VW$_{8}$ (I4/mmm), strained +1.8% in shear between [100] and [001] by BEEF-vdW → N(E) within ~0.2 eV of E$_{F}$ 0.408 states/eV per atom, ΔE vs. the undeformed cell 2.131 meV per atom, shear component of the stress tensor 2.403 GPa
In$_{3}$Te$_{4}$ (R$\bar{3}$m), strained +2.25% in shear between [11$\bar{2}$0] and [0001] by BEEF-vdW → calculated bandgap energy 0.00 eV